Simulation summary

1. Cs8Li5Cu3Te8 in P-4m2: HSE06+D3 total magnetic moment per atom 0.0 Bohr magnetons per atom
2. Co3Sn6RuTe6 in R-3: r²SCAN total magnetic moment per atom 0.0 Bohr magnetons per atom